Calculated properties

## WRu2 (space group I41/amd), (118) surface
r2SCAN results
surface energy per unit area: 2.92 J m⁻²